Computed values

| formula | system | method | remark | per-cell infrared absorption intensity for light polarized normal to the surface [km/mol] |
|---|---|---|---|---|
| α-quartz SiO2(10-10) surface with 7.6 vicinal silanols/nm² | band of the antisymmetric Si-C stretch of CH3 bonded to Si (mixed with the rock of CH3 bonded to Si; one mode per cell) at the reacting site after the step O-H* + SiMe3(NMe2) → O-SiMe3* + HNMe2, 1.3 nm² supercell | r2SCAN+rVV10 | not checked against measurements; the product may have lower forms; less sure, as it couples to atoms that were held | 0.0 |